r2SCAN+rVV10 gives MoO2Cl2 adsorbed on Br-terminated Si(100)-(2×1) with one Br per dimer atom (adsorbed without dissociation, 0.85/nm²) (remark: at best metastable, as a reacted form is lower in r2SCAN+rVV10) a shortest nonbonded distance from Mo of the adsorbed species to Br of the substrate surface of 3.72 angstrom, a largest-magnitude change in Mo-O bond length on adsorption (signed) of 0.004 angstrom and a largest-magnitude change in Mo-Cl bond length on adsorption (signed) of 0.000 angstrom.